Computed values

The reaction H* + H* → H2(g) (recombinative desorption) at neighbouring atoms of two dimers in one row (Si-H and Si-H) on otherwise clean Si(001)-2×1 with its in-plane lattice constant strained by −3.0% (2.22 nm² simulation cell) was studied in r2SCAN+rVV10, where its zero-point energy correction to the activation energy equals -0.11 eV.